Computed values

Crystal & Theory & Result \\
\hline
substitutional Pt at the Mo site 4.6 Å below the Si-terminated (10$\bar{1}$1) surface of hexagonal MoSi$_2$ & rev-vdW-DF2 & Pt z-coordinate relative to the top atoms of the clean slab (positive towards vacuum) -4.66 angstrom; off-centre displacement of the platinum atom 0.12 angstrom; minimum Pt–Si interatomic distance 2.57 angstrom; minimum Pt–Mo interatomic distance 3.08 angstrom; partial charge on Pt from Bader analysis -1.06 e; maximum atomic displacement d$_{max}$ in the host 0.20 angstrom \\
substitutional Pt at a lattice site 4.0 Å below the ferromagnetic Ni(111) surface & rev-vdW-DF2 & Pt z-coordinate relative to the top atoms of the clean slab (positive towards vacuum) -3.97 angstrom; off-centre displacement of the platinum atom 0.04 angstrom; minimum Pt–Ni interatomic distance 2.51 angstrom; partial charge on Pt from Bader analysis -0.53 e; change in slab magnetic moment -0.2 Bohr magnetons; maximum atomic displacement d$_{max}$ in the host 0.10 angstrom \\
Pt substituting for one Si atom at a depth of 5.1 Å in Si/Ti-terminated Ti$_5$Si$_3$(0001) & rev-vdW-DF2 & Pt z-coordinate relative to the top atoms of the clean slab (positive towards vacuum) -5.09 angstrom; off-centre displacement of the platinum atom 0.04 angstrom; minimum Pt–Ti interatomic distance 2.62 angstrom; minimum Pt–Si interatomic distance 2.88 angstrom; partial charge on Pt from Bader analysis -2.05 e; maximum atomic displacement d$_{max}$ in the host 0.09 angstrom \\